Calculated properties

formula & space group & system & theory & remark & result \\
\hline
magnesium yttrium hafnium oxide (MgY2HfO6) & R3 & P_O defect (site 1 of 2), 1 in 24 & DFT-PBEsol & - & net spin magnetisation per cell 1 μB; largest local spin magnetic moment μ_spin 0.361 μB \\
In6N2P3As & Cm & V_In[0] defect (site 2 of 4), 36-atom cell & DFT (r2SCAN) & - & mean outward NN displacement Δr around the defect -0.734 Å; maximum displacement of a host atom from its unrelaxed position 2.126 Å \\
Au5Ag5Sn2 & C2/m & In substituting for Sn, 1 in 6 & SOGGA11 & doubtful: it includes the strain energy of another functional's geometry & energy of substitution -0.05 eV \\
K4Cu2SbBi & Amm2 & - & DFT (r2SCAN) & - & heat of formation -0.36 eV per atom \\
MoFePtNi intermetallic & - & film with its surfaces parallel to the (100) planes, about 7 Å thick, with Ru for the outermost Fe & DFT (r2SCAN) & doubtful & magnetic moment per atom 0.29 Bohr magnetons per atom \\
cryolite-type Na3NiF6 & - & Cl_F defect (site 2 of 3), 1 in 24 & DFT (r2SCAN) & - & net spin magnetisation per cell 4 μB; largest local spin magnetic moment μ_spin 0.879 μB \\
Sc3RhGaAl2Sn2 & Amm2 & - & r2SCAN+rVV10 & - & average DOS within approximately ±0.2 eV of the Fermi level 0.311 states/eV per atom \\
yttrium lutetium silicide (YLu3Si4) & Cm & - & optPBE-vdW & - & calculated E_gap 0.00 eV \\
zinc molybdenum oxide (Zn2Mo3O8) & P63mc & W_Zn defect (4-fold site), 1 in 4 & MS0 & doubtful: it includes the strain energy of another functional's geometry & energy of substitution 2.40 eV \\
silver palladium tin fluoride (Ag2PdSnF8) & P-1 & - & SevenNet-0 (machine-learned potential) & doubtful: it relaxed to a cell whose proportions differ from the given one's by over 8% & bulk modulus B 34 GPa \\
barium lanthanum oxide (Ba4LaO5) & I4 & - & DFT (r2SCAN) & - & heat of formation -2.83 eV per atom \\
NaMg2AlSe4 & I-42m & - & SOGGA & doubtful & directional harmonic mean hole mass ⟨1/m_h*⟩⁻¹ 1.572 m0 \\
CaMg8Al4 intermetallic & C2/m & O_i[0] defect, 26-atom cell & revTPSS & - & average DOS within approximately ±0.4 eV of the Fermi level 0.367 states/eV per atom \\
Ru2RhCo3Al6 intermetallic & P1 & Ga_Co defect (site 1 of 3), 1 in 9 & r2SCAN+rVV10 & doubtful: the cells may be in different spin or electronic states, so their differences needn't come from the stated change & average DOS within approximately ±0.4 eV of the Fermi level 0.267 states/eV per atom \\
Ni4Cu4Zn intermetallic & I4/mmm & (001) surface, 3.6 Å film & vdW-DF3-opt1 & - & electron work function 5.16 eV \\
Mo5Si3 & C2/c & Mg substituting for Mo (15-fold site), 1 in 20 & rev-vdW-DF2 & - & average DOS within approximately ±0.4 eV of the Fermi level 0.611 states/eV per atom \\
Ta2Mo3S5Se5 & P1 & Bi_Mo defect (next to 4 S and 2 Se), 1 in 6 & vdW-DF2 & doubtful: it includes the strain energy of another functional's geometry & energy of substitution 4.08 eV \\
lanthanum copper gallium germanide (LaCu2GaGe) & P4/nmm & (100) surface, 6.3 Å film & r2SCAN+SOC & - & electron work function 3.66 eV \\
Zn6Se5Te & P31m & (10-10) surface, 18.1 Å film & DFT (LDA) & doubtful: it includes the strain energy of another functional's geometry & surface energy 0.44 J m-2 \\
calcium gallium aluminum sulfide (CaGaAlS4) & C2/c & Zn_Ga defect, 1 in 6 & DFT-PBEsol & - & energy of substitution 1.09 eV \\
lithium iridium fluoride (LiIrF6) & R-3 & - & AM05 & - & average DOS within approximately ±0.4 eV of the Fermi level 0.530 states/eV per atom; spin polarization P close to the Fermi level -85.20 %; largest local spin magnetic moment μ_spin 1.210 μB \\
Sc7In intermetallic & Fm-3m & Lu_Sc defect (next to 2 In and 10 Sc), 1 in 28 & DFT (r2SCAN) & - & cell length a 9.201 Å; avg. dopant–NN distance (12 neighbors) 3.273 Å; ΔV_atom/V_atom 0.540 % \\
BaSrPt2Ga2 & P-3m1 & (11-20) surface, 4.4 Å film & hybrid DFT (HSE06) & doubtful & average DOS within approximately ±0.2 eV of the Fermi level 0.352 states/eV per atom \\
cesium magnesium bromide (CsMgBr3) & P63/mmc & (10-10) surface, 19.6 Å film & DFT-PBEsol & - & EA 1.62 eV \\